{"formula": "CuLi3MnO5", "sg": "C2/m, No. 12", "xc": "r2SCAN+U", "calculated direct gap E_g^dir [eV]": 0.78}